Compound  Symmetry  Case  Theory  Result
SnU  R-3m, no. 166  uniaxially strained by +2.4% along [0001]  PBEsol+SOC  D(E) averaged from about 0.2 eV below to about 0.2 eV above E_F 2.356 states/eV per atom; highest spin magnetic moment among all atomic sites 1.667 μ_B; maximum absolute m_orb over all atomic sites 0.790 μ_B
Pd2B  Pnnm, no. 58  uniaxially strained by -2.4% along [010]  SCAN+rVV10  D(E) averaged from about 0.2 eV below to about 0.2 eV above E_F 0.265 states/eV per atom
WRe2S4Te2  P3m1, no. 156  -  rev-vdW-DF2  D(E) averaged from about 0.2 eV below to about 0.2 eV above E_F 0.449 states/eV per atom
Nb4TiN5  C2/m, no. 12  -  WC  D(E) averaged from about 0.2 eV below to about 0.2 eV above E_F 0.429 states/eV per atom
ZnAuY4  P4/mmm, no. 123  -  BEEF-vdW  D(E) averaged from about 0.2 eV below to about 0.2 eV above E_F 1.587 states/eV per atom
AlAuW2  I4/mmm, no. 139  -  DFT (PBEsol)  D(E) averaged from about 0.2 eV below to about 0.2 eV above E_F 0.652 states/eV per atom; average band velocity magnitude at E_F 4.259 10⁵ m/s
FeLaSi3  I4mm, no. 107  uniaxially strained by -3% along [110]  HSE06 hybrid DFT  D(E) averaged from about 0.2 eV below to about 0.2 eV above E_F 0.313 states/eV per atom
GaPu  I4/mmm, no. 139  -  r2SCAN meta-GGA  D(E) averaged from about 0.2 eV below to about 0.2 eV above E_F 1.495 states/eV per atom; spin polarization around the Fermi energy 73.64 %; highest spin magnetic moment among all atomic sites 5.174 μ_B
NbHfS3Te  P3m1, no. 156  uniaxially strained by -1.5% along [1-100]  revTPSS  D(E) averaged from about 0.2 eV below to about 0.2 eV above E_F 0.562 states/eV per atom
V2O  P-3m1, no. 164  -  LAK  D(E) averaged from about 0.2 eV below to about 0.2 eV above E_F 0.684 states/eV per atom; average band velocity magnitude at E_F 2.505 10⁵ m/s
CuV5  P4/mmm, no. 123  -  BLYP  D(E) averaged from about 0.2 eV below to about 0.2 eV above E_F 1.324 states/eV per atom
CuHgSSe  P3m1, no. 156  -  DFT (PBEsol)  D(E) averaged from about 0.2 eV below to about 0.2 eV above E_F 0.528 states/eV per atom
Zr2NbTe3SSe2  Cm, no. 8  -  rVV10  D(E) averaged from about 0.2 eV below to about 0.2 eV above E_F 0.487 states/eV per atom; Hill shear modulus 19.15 GPa; E_Hill 48.03 GPa; ν_VRH 0.254
Ba3Ga2Ge2  Immm  -  HSE06 hybrid DFT  D(E) averaged from about 0.2 eV below to about 0.2 eV above E_F 0.282 states/eV per atom; Hill shear modulus 24.81 GPa; E_Hill 60.40 GPa; ν_VRH 0.217; longitudinal acoustic velocity (polycrystalline average) 3.612 km/s; isotropic aggregate V_S 2.171 km/s
PtRu  P4/mmm, no. 123  -  GW (G0W0 from PBEsol)  D(E) averaged from about 0.2 eV below to about 0.2 eV above E_F 1.378 states/eV per atom; average band velocity magnitude at E_F 4.685 10⁵ m/s
Fe3Co  R-3m, no. 166  -  DFT (PBEsol)  D(E) averaged from about 0.2 eV below to about 0.2 eV above E_F 0.753 states/eV per atom; average band velocity magnitude at E_F 3.812 10⁵ m/s; spin polarization around the Fermi energy -3.69 %; highest spin magnetic moment among all atomic sites 2.396 μ_B
SmCoSi  P4/nmm  at 9 GPa  PBEsol+SOC  D(E) averaged from about 0.2 eV below to about 0.2 eV above E_F 2.854 states/eV per atom; highest spin magnetic moment among all atomic sites 5.382 μ_B; maximum absolute m_orb over all atomic sites 1.610 μ_B
Al5NiPt2Co2  Amm2, no. 38  -  HSE06 hybrid DFT  D(E) averaged from about 0.2 eV below to about 0.2 eV above E_F 0.245 states/eV per atom; spin polarization around the Fermi energy -0.55 %; highest spin magnetic moment among all atomic sites 1.357 μ_B
GaRu2W  P4/mmm, no. 123  -  r2SCAN meta-GGA  D(E) averaged from about 0.2 eV below to about 0.2 eV above E_F 0.579 states/eV per atom; average band velocity magnitude at E_F 5.015 10⁵ m/s; Hill shear modulus 114.4 GPa; E_Hill 301.4 GPa; c11 390.3 GPa; c12 198.1 GPa
Ta3B2  P4/mbm, no. 127  uniaxially strained by +0.5% along [100]  r2SCAN+rVV10  D(E) averaged from about 0.2 eV below to about 0.2 eV above E_F 0.240 states/eV per atom
Ti2HfC2  P3m1, no. 156  at 10 GPa  HSE06 hybrid DFT  D(E) averaged from about 0.2 eV below to about 0.2 eV above E_F 0.204 states/eV per atom
Sn4Zr4TiHf  P4/m, no. 83  lattice fixed to that of HfTiZr4Ga4  rVV10  D(E) averaged from about 0.2 eV below to about 0.2 eV above E_F 0.849 states/eV per atom
Ti5Ta4  I4/mmm, no. 139  -  LDA (VWN)  D(E) averaged from about 0.2 eV below to about 0.2 eV above E_F 1.908 states/eV per atom
AlTi2O  P63/mmc, no. 194  -  DFT-LDA  D(E) averaged from about 0.2 eV below to about 0.2 eV above E_F 0.671 states/eV per atom